Bi2Ag3Na3 (No. 166) by r2SCAN => onset of the high-absorption region (α ≥ 10/μm) 1.061 eV, reflectance at 589 nm 56.19 %, real refractive index (589 nm) 3.680, 589 nm extinction coefficient 3.420, real refractive index (193 nm) 0.864, 193 nm extinction coefficient 1.569
ZnO (No. 156), ε_biax = +2.4% in the (0001) plane by M08-HX => onset of the high-absorption region (α ≥ 10/μm) 5.917 eV, reflectance at 589 nm 7.017 %, real refractive index (589 nm) 1.721, 589 nm extinction coefficient 0.000, real refractive index (193 nm) 1.940, 193 nm extinction coefficient 0.326 [measured: unstrained ZnO (zincite, P63mc): refractive index = 2.013 (at 589 nm)]
ZrPbIn2O6 (No. 146) by r2SCAN => onset of the high-absorption region (α ≥ 10/μm) 3.376 eV, reflectance at 589 nm 15.98 %, real refractive index (589 nm) 2.332, 589 nm extinction coefficient 0.000, real refractive index (193 nm) 2.286, 193 nm extinction coefficient 1.483
Pb2SeS3 (Pmc21) by LAK => onset of the high-absorption region (α ≥ 10/μm) 1.904 eV, reflectance at 589 nm 33.28 %, real refractive index (589 nm) 3.602, 589 nm extinction coefficient 0.645, real refractive index (193 nm) 1.439, 193 nm extinction coefficient 1.965